First-principles data

crystal & space group & case & functional & remark & substitution energy [eV] \\
\hline
stannite Cu₂ZnGeTe₄ & - & Pd atom occupying a Cu lattice site, on 1 of 10 sublattice sites & DFT (LDA) & doubtful: it includes the strain energy of another functional's geometry & 0.11 \\
Ag₂V₃S₆Te & P6̄2m & Cu atom occupying an Ag lattice site, on 1 of 6 sublattice sites & DFT-PBEsol & - & 0.37 \\
Zr₆AuSn & Pm3̄ & Ga atom occupying a Sn lattice site, on 1 of 4 sublattice sites & r2SCAN+D3(BJ) & - & 0.33 \\
Y₄PSe₂S & P2/m & Sb atom occupying a P lattice site, on 1 of 4 sublattice sites & DFT-HSE06 & - & 1.83 \\
Sr₃Au₉Ag₂ & C2/m & Ga atom occupying an Au lattice site (8-fold site), on 1 of 18 sublattice sites & r2SCAN+rVV10 & doubtful: it includes the strain energy of another functional's geometry & -0.13 \\
Sc₅Pd₄Si₆ & C2/m & W atom occupying a Sc lattice site (12-fold site), on 1 of 10 sublattice sites & mBEEF & doubtful: it includes the strain energy of another functional's geometry & 3.14 \\
InGa₅PAs₅ & Pm & Zn atom occupying a Ga lattice site (site 4 of 5), on 1 of 10 sublattice sites & DFT (LDA) & doubtful: it includes the strain energy of another functional's geometry & 0.69 \\
Cd4STe3 & Pmm2 & Cl substituting for Te (site 2 of 2), 1 in 12 & DFT-HSE06 & doubtful: it includes the strain energy of another functional's geometry & 0.58 \\
NiAs-type IrSb & - & Pt atom occupying an Ir lattice site, on 1 of 24 sublattice sites & DFT-r2SCAN & - & -0.46 \\
Mn5Si3-type Y₅Si₃ & - & Ti atom occupying a Si lattice site, on 1 of 12 sublattice sites & PET-OMat-S (machine-learned potential) & - & 3.44 \\
Y₃Rh₃In₂ & P6₃/mcm & Ag atom occupying an In lattice site, on 1 of 8 sublattice sites & DFT-PBEsol & - & 0.75 \\
Zr₃Cr₈Al & P3m1 & W atom occupying a Zr lattice site (next to 12 Cr and 4 Zr), on 1 of 9 sublattice sites & DFT-HSE06 & - & 0.01 \\
LaPd7 & Fm-3m & Zr substituting for La, 1 in 4 & DFT-r2SCAN & - & -0.37 \\
Ca₂Pt₃PdZn₄ & C222 & Al atom occupying a Zn lattice site (site 2 of 3), on 1 of 12 sublattice sites & N12 & doubtful: it includes the strain energy of another functional's geometry & -0.84 \\
LuWO₄Cl & P1̄ & Te atom occupying a Cl lattice site, on 1 of 4 sublattice sites & DFT-PBEsol & - & 3.43 \\
Bi4Ge3O12 & I-43d & Mg substituting for Ge, 1 in 6 & DFT-HSE06 & doubtful: it includes the strain energy of another functional's geometry & 3.19 \\
A15 V₃Ni & - & Cd atom occupying a Ni lattice site, on 1 of 8 sublattice sites & r2SCAN+rVV10 & - & 2.25 \\
Cs₂KIrO₆ & Fm3̄m & Cl atom occupying an O lattice site, on 1 of 24 sublattice sites & DFT-r2SCAN & doubtful: the cells may be in different spin or electronic states, so their differences needn't come from the stated change & -0.88 \\
Y₂Ir₃AuSi₄ & C222 & As atom occupying a Si lattice site (site 2 of 3), on 1 of 12 sublattice sites & PET-MAD-S 1.6 (machine-learned potential) & - & 0.56 \\
Ir2CuZn5 & I4/mmm & Pd substituting for Ir, 1 in 8 & r2SCAN-L & doubtful: it includes the strain energy of another functional's geometry & -0.40 \\
Sc₂MnS₄ & C2/m & Cl atom occupying a S lattice site (4-fold site), on 1 of 16 sublattice sites & DFT (LDA) & doubtful: it includes the strain energy of another functional's geometry & -0.46 \\
Ga₆NP₂As₃ & Pm & Al atom occupying a Ga lattice site (site 6 of 6), on 1 of 12 sublattice sites & DFT-HSE06 & doubtful: it includes the strain energy of another functional's geometry & -0.37 \\
CsCl-type ruthenium monosilicide & - & Au atom occupying a Si lattice site, on 1 of 16 sublattice sites & r2SCAN+SOC & doubtful & 2.81 \\
X1-lutetium orthosilicate & - & Se atom occupying an O lattice site (site 2 of 5), on 1 of 20 sublattice sites & vdW-DF & doubtful: it includes the strain energy of another functional's geometry & 4.78 \\
YScInN₃ & Pmmn & Pb atom occupying an In lattice site, on 1 of 8 sublattice sites & MACE-MPA-0 (machine-learned potential) & - & 1.61 \\
Nb₂W₂S₅Se₃ & P1 & Br atom occupying a Se lattice site (site 1 of 3), on 1 of 6 sublattice sites & r2SCAN-L & doubtful: it includes the strain energy of another functional's geometry & 0.86 \\
La3Ga4Cl & I4/mcm & Se substituting for Cl, 1 in 4 & r2SCAN+rVV10 & - & -0.07 \\
beta-copper tetraborate & - & Si atom occupying a B lattice site (site 2 of 2), on 1 of 16 sublattice sites & SevenNet-l3i5 (machine-learned potential) & - & -0.51 \\
Zr₅Pt₃ & P6₃/mcm & Nb atom occupying a Zr lattice site (8-fold site), on 1 of 20 sublattice sites & DFT-HSE06 & - & 0.08 \\
HfNi₂Si₂ & I4/mmm & Ge atom occupying a Si lattice site, on 1 of 18 sublattice sites & AM05 & doubtful: it includes the strain energy of another functional's geometry & 0.80 \\
aluminum diboride & P6/mmm & Si atom occupying an Al lattice site, on 1 of 8 sublattice sites & DFT-r2SCAN & - & 2.27 \\
Zr₂AuAl₂ & P4/mbm & Pd atom occupying an Au lattice site, on 1 of 8 sublattice sites & DFT-r2SCAN & - & -0.25 \\